[r²SCAN] Ag1 Cu2 P1 Se4 (space group I-42m): bulk modulus = 64 GPa